Simulation summary

r2SCAN gives neutral tungsten on the ruthenium site (site 2 of 2) in intermetallic VWRu6 (space group P-6m2) (24-atom cell, μ_i = μ_i(pure element)) a defect formation energy of 0.12 eV. optB88-vdW predicts that orthorhombic ZnSiN2 (space group Pna21) has a calculated largest spacing between adjacent energy levels near the Fermi level of 3.676 eV and a calculated HOMO-LUMO gap of 3.676 eV.